Computed values

ScRu6P4 (P-6m2, #187) by rMS-RPBEl => mean density of states in a window of roughly ±0.4 eV centred on EF 0.442 states/eV per atom
Nb (Im-3m), Pd substituting for Nb, 1 in 32 by WC => mean density of states in a window of roughly ±0.4 eV centred on EF 1.335 states/eV per atom
Ti3Co4Al (P4/mmm, #123), Si substitutional on Al (SiAl), 1 in 4 by r2SCAN+rVV10 => mean density of states in a window of roughly ±0.4 eV centred on EF 0.407 states/eV per atom, spin polarization around the Fermi energy 81.25 %, total magnetic moment per cell 12.74 Bohr magnetons, largest local magnetic moment (spin contribution) 1.219 Bohr magnetons
Mg5Ga4Al4 (I4/m, #87) by DFT-LDA => mean density of states in a window of roughly ±0.4 eV centred on EF 0.362 states/eV per atom